hexagonal GdPt2Sn in P63/mmc, #194 by r2SCAN+rVV10 -> mass per unit volume 13.68 g/cm³, energy above the lowest-energy combination of other phases -21 meV/atom, cohesive energy 6.04 eV/atom, N(E_F) 0.45 per eV per atom